Simulation summary

| formula | symmetry | system | theory | remark | result |
|---|---|---|---|---|---|
| a-HfO2 (6.7 OH/nm²) | - | reaction Hf(NMe2)4 → HfC8H24N4(H)* (in which the surface's O-H bond parts, with what it took from the surface in brackets; Hf(NMe2)4 = tetrakis(dimethylamido)hafnium) at a full inhibitor layer of 1,2,4-triazole (bound by triazole + OH* → C2H2N3* + H2O; 4.2 per nm²), less one molecule per cell,, 1.19 nm² cell | r²SCAN+rVV10 | not checked against measurements; one patch of a glass that a learned potential made; other bonds change too | reaction energy from the separated reactants to the adsorbed products -2.01 eV |
| aluminum nitride (AlN) | - | zirconium substituting for aluminum, net spin 0 μB at charge +1 and 1 μB at charge 0 | HISS + one-dimensional multiphonon theory with HSE06 coupling | from an extrapolated curve; other routes probably dominate; such values missed their lab check badly, and real capture can be far faster | direct multiphonon electron capture cross-section at 300 K, charge state +1 2.7e-17 cm² |
| alpha-Al2O3 | R-3c | Si on Al's site next to a vacancy of Al, charge 0, spin 1, about C1 symmetry, nucleus: Si with 6 O at 1.75 to 1.88 Å, part of the defect, 3.8 Å from the atom with the most spin | DD-PBE0 on HSE06 geometries | - | net unpaired spin inside the atomic Voronoi polyhedron 0.000 electrons |
| wurtzite GaN doped with 16.7% La on the cation sites | - | (0001) film at +3% biaxial strain, one quasi-random Ga40La8N48 cell | r²SCAN+rVV10 | - | volume per cation 26.33 Å3; axial ratio c/a 1.530; mean internal coordinate u 0.3890; average in-plane normal stress, (σ_1 + σ_2)/2, tension positive 8.6 GPa |
| tungsten carbide (WC) | P-6m2, No. 187 | O bound to the W vacancy, O next to 5 W and 1 C, host C displaced off the lattice sites, including the vacancy's formation, O taken from O2 gas, removed W referred to the pure element | RPBE on rescaled r²SCAN geometries | not checked against measurements | E_sol (no ZPE) 4.49 eV; solution energy with zero-point vibrational energy (ZPVE) evaluated at the r2SCAN level 4.52 eV |
| dissociation equilibrium [Pb(C2H3N3)(H2O)5]²⁺ ⇄ H⁺ + [Pb(C2H2N3)(H2O)3]⁺ + 2 H2O in aqueous medium | - | ligand, in any protonation state: 1,2,4-triazole | r²SCAN-D4/SMD//B3LYP-D4 with no outer waters and a literature proton hydration energy | the same calculation in ωB97M-V/SMD missed its lab check; the method's mean absolute error on like measurements is 4.0 log units | pK_a at 25 °C 4.1 |
| pristine MgO(100) | - | C atom (in C5H7O2; bonded to H and 2 C) of reacted acetylacetone (enol) (split into C5H7O2 (on Mg) and H (on O)), coverage 0.71 per nm² | PBEsol ΔSCF on r²SCAN+rVV10 geometries | other products may be lower | C 1s BE (vs. E_vac of the adsorbate-free surface, one-point calibration to experiment) 288.47 eV |
| interstitial O at the coincidence interface of Al3Sc(111) with two sheets of graphene | - | most stable site, one solute atom per 0.87 nm², matched at 3:16 surface cells, rotated by 30°, graphene strained by 1.8% and 1.8% | r²SCAN+rVV10 | an idealized interface, with no sites tried inside the graphene | d_min(O-Al) at the O solute 1.82 Å; d_min(O-Sc) at the O solute 2.03 Å; Bader partial charge of the O impurity atom -1.70 e; Voronoi volume of the O solute 14.1 Å3 |
| InGaZnO4 (amorphous) | - | O atom (bonded to 3 In and 1 Zn; 2.73 Å from the defect) at interstitial H (charge +1; as a hydroxyl; nearest metals Ga at 2.4 Å, Ga at 2.5 Å, In at 2.5 Å, In at 2.6 Å and Zn at 3.3 Å) | HSE06 on r²SCAN geometries | such values missed their lab check; a learned potential made the glass; the sign means little, as η is near 1 | ¹⁷O QCC (C_Q) 1.95 MHz |
| α-cristobalite SiO2(101) with 4.9 single silanols per nm² | - | C atom (in C3H7ClSi; bonded to 2 H, C and Si) of the adsorbed product of the step O-Si(nPr)Cl2* + H → O-Si(nPr)Cl* + HCl (earlier: Si(nPr)Cl3 binds at O-H and loses Cl as HCl), coverage 0.61 per nm² | HSE06 ΔSCF on r²SCAN+rVV10 geometries | not checked against measurements; the product may have lower forms | core-level C 1s binding-energy shift (relative to C bonded to 2 H, C and Si in gaseous Si(nPr)Cl3) -0.66 eV |
| O on N's site in a stack of monoclinic HfO2(001) between TiN(111) electrodes | - | 0.8 Å from the electrode's outer plane at interface 1, at a site bonded to 6 Ti, 6.3×10¹³ per cm² | HSE | one site in one model; the defect moves or rebonds away from this site; only its sign was checked against measurements | change in electron barrier height, ΔΦ_B,n (positive = higher EWF) 0.09 eV |
| Zn atom at the [1-210]-axis symmetric tilt grain boundary on the (10-12) plane of hcp Ru | - | most stable site, one solute atom per 0.69 nm² | r²SCAN | - | d_min(Zn-Ru) at the Zn solute 2.55 Å; Bader partial charge of the Zn impurity atom 0.27 e; Voronoi volume of the Zn solute 13.0 Å3 |